ordered In0.5Ga0.5Te, atomically thin sheet, bilayer, parallel stacking, Te over Te by vdW-DF-cx (remark: doubtful) -> ionization energy 5.0 eV
BiSbS3, atomically thin sheet, bilayer, parallel stacking, S over S by DFT (LDA) -> ionization energy 6.0 eV
BP, atomically thin sheet, bilayer, parallel stacking, B above a hollow site by DFT-HSE06 (remark: doubtful) -> ionization energy 5.3 eV
WSSe, atomically thin sheet, bilayer, parallel stacking, Se above a hollow site by DFT (LDA) (remark: doubtful) -> ionization energy 5.7 eV
ZrSSe, atomically thin sheet, two monolayers stacked with a 180° twist, sulfur above zirconium by PBE+D3(BJ) (remark: doubtful) -> ionization energy 5.8 eV
MoTe2, atomically thin sheet, bilayer, parallel stacking, Te over Te by rev-vdW-DF2 -> ionization energy 5.1 eV
WSeTe, atomically thin sheet, 180°-twisted bilayer with Te in the hollow position by optB86b-vdW (remark: doubtful) -> ionization energy 5.5 eV
BiSbSe3, sheet, two layers, turned 180°, Se over Sb by rev-vdW-DF2 -> ionization energy 5.6 eV